V_O filled by two H in amorphous InGaZnO4, Fermi level at the conduction band minimum, against ½O2 and ½H2 by hybrid DFT (HSE06) (remark: a learned potential made the glass; not checked against measurements; some of its traps are shallow in r2SCAN, and may ionise in a larger cell) => standard deviation over sites of the formation energy (charge 0) 0.46 eV